GGA-PBEsol gives Eu6STe5 in C2/m a ρ of 7.076 g cm⁻³, an avg. NN distance rNN of 3.086 Å, a cell parameter a of 23.07 Å, a b-axis lattice constant of 4.430 Å, a lattice constant c of 7.702 Å and a conventional unit cell angle β of 109.4 deg.